DFT results

We ran HSE06 on r2SCAN geometries on an In atom (bonded to 4 O; 3.66 Å from the defect) at interstitial H (charge +1; as a hydroxyl; nearest metals Zn at 2.4 Å, Zn at 2.5 Å, Zn at 2.7 Å, In at 3.1 Å and Ga at 3.4 Å) in underdense amorphous InGaZnO4 of density 5.53 g/cm³ (remark: such values missed their lab check, which had only other elements; a learned potential made the glass; includes a lasting rearrangement of the glass) and found that its quadrupole coupling C_Q of ¹¹⁵In is -269 MHz.